| Crystal | Theory | Remark | Rate per path of hopping in the second easiest direction (25 °C) [s⁻¹] | Rate per path of hopping in the second easiest direction (100 °C) [s⁻¹] | Rate per path of hopping in the second easiest direction (250 °C) [s⁻¹] | Rate per path of hopping in the second easiest direction (400 °C) [s⁻¹] |
|---|---|---|---|---|---|---|
| single Zn atom adsorbed on clean GaAs(110) | transition-state theory on rev-vdW-DF2 with r²SCAN+rVV10's prefactor | the same calculation in r2SCAN+rVV10 missed its lab check on barriers | 13000 | 990000 | 1.3e+08 | 2e+09 |
| a single C adatom on Rh(110) | transition-state theory on r²SCAN+rVV10 with PBEsol's prefactor | this method missed its lab check on barriers; the slab's magnetism may be an artefact | 0.014 | 13 | 33000 | 2.6e+06 |